First-principles data

Formula  Space group  Method  Average volume per atom [Å³/atom]
Sr5Pt2CuAgSb4Cl2  P2/m  r²SCAN+rVV10  27
Ni9Co2O12  C2/m  r²SCAN+U  9